{"formula": "HfZrTiN3", "sg": "P3m1", "case": "neutral N vacancy (next to 3 Ti and 3 Zr), 24-atom cell, from the pure elements", "xc": "PET-OMAD-S (machine-learned potential)", "ΔE_f [eV]": 2.97}